Calculated properties

Formula	Space group	Theory	Remark	Energy of mixing from TiAg3 and TiAl3 in the P63/mmc structure [meV/atom]
Ti2Al3Ag3	Pm	PBEsol	doubtful: the cell and its end members may not have kept one structure	-86.31